Computed values

Calculations on rhombohedral Bi$_2$ZrCa (R-3m) with r2SCAN+rVV10 yield a L* value of 65, a colour parameter a* of -1, a b* (CIELAB color) of -8 and a CIELAB chroma C* of 8.
Calculations on orthorhombic Bi$_3$Zn$_2$Ba$_2$ (Cmcm) with r2SCAN+rVV10 yield a mean Bader charge on barium atoms of 1.22 e, a mean Bader charge on zinc atoms of 0.02 e and a mean Bader charge on bismuth atoms of -0.83 e.
With r²SCAN, we obtain for Ca3Pd4Sn2P2 (P-3m1) a ρλ along the worst axis of 410 ×10⁻¹⁶ Ω m².
With r²SCAN, we obtain for monoclinic Fe$_{13}$Si$_2$ (C2/m) a net magnetization of 2.16 μB/atom.
Calculations on tetragonal CuCs$_2$F$_6$ (I4/mmm) with HSE06 yield a theoretical VBM–CBM gap of 1.98 eV.
With r²SCAN, we obtain for orthorhombic In$_2$Au$_2$Ag (Pmmn) an interband part of Im ε(ω) at a photon energy of 0.5 eV of 93, an interband part of Im ε(ω) at a photon energy of 0.75 eV of 39, an interband part of Im ε(ω) at a photon energy of 1 eV of 30, an interband part of Im ε(ω) at a photon energy of 1.25 eV of 20, an interband part of Im ε(ω) at a photon energy of 1.5 eV of 13 and an interband part of Im ε(ω) at a photon energy of 2 eV of 11.
With r²SCAN, we obtain for orthorhombic NH$_4$Li$_2$Be$_2$F$_7$ (Pnma) a hole effective mass along c of 25 m₀, a hole effective mass along a of 37 m₀ and an effective hole mass parallel to b of 39 m₀.
Calculations on tetragonal Ta$_2$HfSi$_2$ (P4/mbm) with r²SCAN yield a L* value of 78, a colour parameter a* of -1, a b* (CIELAB color) of 5 and a CIELAB chroma C* of 5.
With r²SCAN, we obtain for hexagonal Ir$_3$Ni$_2$Mg$_3$B (P-62m) a Ni spin moment magnitude (with SOC) of 0.53 Bohr magnetons and a total spin mag. moment incl. SO coupling of 1.35 μB per formula unit.
Calculations on PbLiCsF6 (P312, no. 149) with r²SCAN yield a Li–F nearest-neighbor distance of 2.06 angstrom, a Pb–F nearest-neighbor distance of 2.08 angstrom and a Cs–F nearest-neighbor distance of 3.00 angstrom.
With r²SCAN, we obtain for tetragonal Al$_4$Ir$_5$Ta (P4/mmm) a volume of 13.9 Å³ per atom.
With r²SCAN, we obtain for orthorhombic Al$_2$CoFe$_2$B$_2$ (Cmmm) a density of states at the Fermi energy of 0.27 per eV per atom.
Calculations on monoclinic PaEuSr$_2$O$_6$ (C2/m) with r²SCAN yield a volume of 16.1 Å³ per atom.
With r²SCAN, we obtain for SrMg2Au3 (Cmcm) a density of states at the Fermi energy of 0.40 per eV per atom.
Calculations on BaSnVF6 (P1) with r2SCAN+U yield a formation energy of -3.16 eV per atom.
Calculations on orthorhombic Ru$_4$TiBa$_{10}$O$_{20}$ (Fmm2) with r²SCAN yield a mean atoms-in-molecules (AIM) basin volume for Ba of 22.7 Å³, a mean atoms-in-molecules (AIM) basin volume for Ti of 6.9 Å³, a mean atoms-in-molecules (AIM) basin volume for Ru of 10.6 Å³ and a mean atoms-in-molecules (AIM) basin volume for O of 13.0 Å³.